DFT results

GaN(0001), with three Cl for every four top Ga atoms, etch step *GaCl + HCl(g) → *GaCl-Cl + H (on 1 N) (HCl splitting its H-Cl bond), starting geometry around one N atom: N-Ga bonds of 1.93, 1.94, 1.95 and 1.98 Å, in a cell of 1.05 nm²
functional: r2SCAN+rVV10
remark: the polar slab has an unscreened field; the saddle covers only a later part of the step
ΔE_ZPE for the barrier measured from the adsorbed state: -0.05 eV
ZPE correction to the transition-state energy (vs. separated reactants): -0.02 eV

a-Ga₂O₃, Ga atom (bonded to 4 O; 2.57 Å from the defect) at interstitial H (charge -1; as H on metal; nearest metals Ga at 1.6 Å, Ga at 2.4 Å, Ga at 2.6 Å, Ga at 2.9 Å and Ga at 2.9 Å)
functional: DFT (r2SCAN)
remark: not checked against measurements; a learned potential made the glass; the structure isn't a minimum in HSE06; usually not the lowest form at this charge; without the cell's charged background, about 0.2 eV higher per unit of positive charge; with the core hole its sign may differ
initial-state chemical shift of the Ga 1s binding energy from its mean in the defect-free film: 0.20 eV
ΔEB(Ga 1s, initial state) with respect to the same site in the defect-free cell: 0.08 eV

single Ni atom on freestanding 1T-ZrS₂ monolayer with two S vacancies at nearest sites on opposite faces
functional: HSE06+rVV10 on r2SCAN+rVV10 geometries
remark: the same calculation in r2SCAN+rVV10 missed its lab check; the empty opening is metastable
binding energy at the most stable site, relative to the free atom (positive = bound): 4.10 eV
saddle-point energy for permeation relative to the free atom: -2.58 eV
energy of the lowest-energy site referenced to the adatom on the pristine sheet: -0.52 eV
transition-state energy for passing through the sheet, relative to an adatom on the pristine sheet: 1.00 eV

Cu in place of one Si atom in the top plane of the Si-terminated Mo3Si(110) surface
functional: r2SCAN+rVV10 on rescaled rev-vdW-DF2 geometries
remark: the same calculation in rev-vdW-DF2 missed its lab check on pure metals
reaction energy ΔE for host + Cu(s) → Cu-substituted host + Si(s): 2.02 eV
segregation energy relative to the equivalent site 3.2 Å below the surface (negative if this site is favored): 0.51 eV

aqueous conversion of [CdCl2(OH)(H2O)2]⁻ (trigonal bipyramidal, singlet) to [CdCl2(OH)(H2O)]⁻ (tetrahedral, singlet), water gained or lost referenced to the liquid
functional: ωB97M-V/SMD//B3LYP-D4 with no outer waters
remark: not checked against measurements
standard Gibbs energy change (ΔG°, 25 °C): 1.7 kJ/mol

the gas-phase dissociative electron attachment e⁻ + ZrF2(OH) → ZrF2 + OH⁻
functional: ωB97M-V//ωB97X-D3(BJ)
remark: not checked against measurements; a ground state's spin is unsure
0 K thermochemical limit for the reaction: 4.05 eV

gallium phosphide, point defect Ti(Ga), global-minimum configuration found for each charge state
functional: hybrid DFT (HSE06)
remark: not checked against measurements
principal value of the isotropic elastic dipole tensor, P, for q = -1 and EF = E_VBM (positive = expansive): 3.8 eV

2×1-reconstructed Si(100) with both atoms of each dimer terminated by one H apiece, dicarbonyl(methylcyclopentadienyl)(nitrosyl)molybdenum adsorbed, 1.18 nm² supercell
functional: transition-state theory on rev-vdW-DF2//r2SCAN+rVV10
remark: not checked against measurements
log10 k_des (k_des in s⁻¹) for desorption of the intact molecule at 150 °C: 12.7

reaction MoH2Cp2* → MoH2(Cp)* + (Cp)* on Mo(110) precovered with 6.8 O per nm², surface cell area 1.75 nm²
functional: optB88-vdW//rev-vdW-DF2
remark: the same calculation in rev-vdW-DF2 missed its lab check on clean surfaces' barriers; the clean surface was searched harder than the layer; the clean surface's value is doubtful
ETS(covered) − ETS(clean), both relative to the gas phase: 1.37 eV

a-InGaZnO (In:Ga:Zn = 5:1:6) with one O atom replaced by Cl, Fermi level at the conduction band edge, reference states ½Cl₂ and ½O₂, oxygen site with original nearest neighbors Ga (1.84 Å) and In (2.06, 2.16 Å)
functional: DD-PBE0
remark: a learned potential made the glass; not checked against measurements; one site in one model
formation energy in charge state +1: 2.19 eV

hydrogen interstitial near the interface of nitrided SiO₂ on polar 4H-SiC surfaces, 2.1 Å into the 4H-SiC from interface 2, the C face, (000-1), of 4H-SiC against nitrided SiO2, bonded to 1 C at charge +1, bonded to 1 C at charge -1, Fermi level at the VBM of 4H-SiC, against H2 molecules
functional: DFT (r2SCAN)
remark: one site in one model; not checked against measurements
defect formation energy in charge state +1: 0.00 eV
defect formation energy in charge state 0: 0.73 eV
defect formation energy in charge state -1: 1.94 eV

monoclinic hafnium oxide, point defect Fe(Hf), charge +1, spin 5/2, about C1 symmetry, nucleus: O with 3 Hf at 2.04 to 2.17 Å, 4.01 Å from the atom with the most spin
functional: hybrid DFT (HSE06)
Np↑ − Np↓ in the atom's PAW sphere: 0.040 electrons

surface reaction cyclo[CH(SiI₂)CHCHCHCH](ads) → cyclo[CH(SiI)CHCHCHCH](ads) + I(ads) on CoSi(100) with mixed Co/Si termination
functional: rev-vdW-DF2
breaking I-Si bond distance at the TS: 4.19 Å
ν_imag of the transition state (magnitude, slab frozen): 38 cm-1
q_ads(TS), net Bader charge: -0.89 e
zero-point energy correction to the forward activation energy: -0.01 eV

the reaction H2* → 2 H* on Ru(0001) precovered with 1.9 dmpd per nm², 1.59 nm² cell, dmpd: 2,4-dimethylpentadienyl
functional: harmonic transition-state theory on r2SCAN+rVV10//rev-vdW-DF2
remark: the same calculation in rev-vdW-DF2 missed its lab check on clean surfaces' barriers
log₁₀(k_−1/s⁻¹), reverse step, per site with θ = 1 for each reacting adsorbate, T = 300 °C: 6.8
log10 of the probability of reaction per impinging gas molecule at 300 °C, provided the layer does not block it: 0.0

clean RuAl(110), Mo atom (bonded to 6 F, and to Ru of the surface) of intact adsorbed MoF6, surface coverage 1.00 nm⁻²
functional: r2SCAN on r2SCAN+rVV10 geometries
remark: partly dissociated, with a bond stretched by over 18%; at best metastable, as a reacted form is lower
ground-state Bader charge of Mo: 2.16 e
Bader charge of Mo with the core hole (hole charge included): 1.76 e
gain in QTAIM electron population of the adsorbate due to the core hole (exaggerates the charge transfer): 1.27

reaction Sc(CH3NC(CH3)NCH2)* → Sc* + CH3NC(CH3)NCH2* on Al/Sc-terminated Al3Sc(111) precovered with 12.1 N per nm², surface cell area 1.16 nm²
functional: rev-vdW-DF2
remark: this method puts whole depositions too far uphill; the surface itself rearranges; the layer rearranges into a lower form than its reference; the layer rearranges into a higher form than its reference, and a lower one may exist; the layer has a lower arrangement that the search missed; may include a further rebuilding of the surface
reaction energy E_rxn, non-interacting separate adsorbates: -0.21 eV

TaO⁻ formation by electron attachment to gas-phase TaOBr with loss of a neutral bromine atom
functional: ωB97M-V//ωB97X-D3(BJ)
remark: not checked against measurements; a ground state's spin is unsure
0 K thermochemical limit for the reaction: 2.74 eV

monoclinic zirconia, point defect Ruᵢ, in the energetically most favorable arrangement on its migration route
functional: DFT (PBEsol)
remark: a rival form or path lies close; the supercell may bias an open shell's anisotropy; not checked against measurements
lowest principal value of the defect elastic dipole, q = +1, Fermi energy at the valence-band maximum (expansion positive): 2.8 eV
intermediate principal value of the elastic dipole tensor (positive = expansive) for charge state +1, Fermi level at the VBM: 8.9 eV
maximum eigenvalue of the elastic dipole tensor Pij for q = +1 and EF = E_VBM (positive = expansive): 15.0 eV

c-indium oxide, point defect Sr(In), substitutional 8a site bonded to 6 O, mean bond length at the site 2.18 Å, atoms exchanged with the pure elemental phases
functional: rev-vdW-DF2 with HSE06 band edges
remark: not checked against measurements
defect formation energy at mid-gap: -0.22 eV
favored charge state for the Fermi level at the gap center: -1 e

trifluoroacetylacetone (enol) adsorbed on bare TiN(100), 0.86 intact molecules per nm²
functional: vdW-DF2
remark: the same calculation in r2SCAN+rVV10 missed its lab check; at best metastable, as a reacted form is lower in r2SCAN+rVV10
adsorption energy (negative if bound): -2.20 eV

bare (111)-oriented rhodium surface, surface Rh atom (bonded to 9 Rh, and to O of the adsorbate; 0.1 Å above the adsorbate-free surface's top heavy atom; one of 2 alike) beside intact adsorbed HCHO, surface coverage 1.01 nm⁻²
functional: r2SCAN ΔSCF on r2SCAN+rVV10 geometries
EB(Rh 3d5/2) (EF = 0, calibrated to one experimental line): 307.02 eV
Rh 3d5/2 BE shift from the substrate signal: -0.20 eV
Rh 3d5/2 XPS shift due to initial-state effects, measured from the substrate's own peak: -0.28 eV
final-state contribution to the Rh 3d5/2 core-level shift relative to the substrate peak: 0.08 eV

bare (110)-oriented tungsten surface, N atom (bonded to H and 2 C, and to W of the surface) of intact adsorbed imidazole, surface coverage 0.88 nm⁻²
functional: RPBE ΔSCF on r2SCAN+rVV10 geometries
remark: not checked against measurements
core-level N 1s binding-energy shift (relative to N bonded to H and 2 C in gaseous imidazole, after adding the adsorbate-free surface's work function): -2.12 eV

polar orthorhombic (Pca21) Hf0.5Zr0.5O2 with Lu on 6.25% of the cation sites and compensating vacancies on 1.56% of the O sites, (111) film at -2% biaxial strain, one quasi-random Hf15Zr15Lu2O63 cell
functional: r2SCAN+rVV10
average transverse effective charge Z*T of Lu: 3.86 e
average transverse effective charge Z*T of Hf: 5.21 e
average transverse effective charge Z*T of Zr: 5.30 e
average transverse effective charge Z*T of O: -2.63 e

4H-SiC in P63mc, Ni on C's site, 4H polytype, quasi-cubic (k) C site, neutral, averaged over directions
functional: r2SCAN + T-matrix and Boltzmann transport
remark: this method missed its lab check
threshold defect concentration (10% decrease in lattice thermal conductivity κ_lat, 300 K): 9.7e+17 per cm³
threshold defect concentration (50% decrease in lattice thermal conductivity κ_lat, 300 K): 2.3e+19 per cm³